First-principles data

| compound | symmetry | system | method | r$_{min}$(Mo–O), charge state q = +4 [Å] | off-center distance of the Mo dopant, charge state +4 [Å] | r$_{min}$(Mo–O), charge state q = +3 [Å] | off-center distance of the Mo dopant, charge state +3 [Å] | r$_{min}$(Mo–O), charge state q = +1 [Å] | off-center distance of the Mo dopant, charge state +1 [Å] |
|---|---|---|---|---|---|---|---|---|---|
| Pb2ZrTiO6 | R3m | Mo on Pb's site, on the 3a site with 9 O neighbours at a mean 2.77 Å | DD-RSH-CAM | 1.64 | 1.09 | 1.64 | 0.98 | 1.94 | 0.73 |